Ga2O3 in the amorphous phase, O atom (bonded to 3 Ga; 3.01 Å from the defect) (the lower in shift of 2 such) at an O vacancy holding one H (charge -1; as H on metal; the missing O was bonded to 3 Ga; nearest metals Ga at 1.7 Å, Ga at 1.7 Å, Ga at 2.0 Å, Ga at 3.3 Å and Ga at 3.3 Å) by DFT (r2SCAN) (remark: not checked against measurements; a learned potential made the glass; metals trap two of the electrons; without the cell's charged background, about 0.2 eV higher per unit of positive charge; with the core hole its sign may differ) → initial-state O 1s binding-energy shift (relative to its element's mean in the defect-free film) -0.66 eV, initial-state O 1s binding-energy shift (relative to the same atom without the defect) -0.45 eV